Zn3Sn(CN2)4 in C2 | G0W0 with spin-orbit coupling | computed band gap: 4.36 eV
LiZnAlS3 in Cmc21 | r2SCAN+rVV10 | volume: 19.5 Å³/atom
CuGa3Se5 in P1 | HSE06 hybrid DFT | computed band gap: 1.87 eV; vs expt.: CuGa3Se5 (phase not stated): band gap 1.83 eV (298 K)
U4Zr5C9(10-13) surface in P-31m | r2SCAN meta-GGA | surface energy: 2.26 J/m2
N2H8ThW6S20Br14 in P-1, (-111) surface | HSE06, as a correction to r2SCAN+rVV10 (remark: about 0.7 eV more on a face of like energy) | ionisation energy by HSE06: 5.83 eV | electron affinity by HSE06: 2.87 eV
GdIn17As6Se36 in P1 | r2SCAN+rVV10 (remark: the magnetic order is undecided) | largest atomic moment: 6.97 μB
La3Pd4Ge4 in Immm | r2SCAN+rVV10 | shear modulus: 33 GPa | Young's modulus: 90 GPa
Ba2Ga in Pnma, (001) surface | RPBE (remark: relaxed again to a volume 12% larger than its try's) | adsorption energy of N by RPBE: -0.63 eV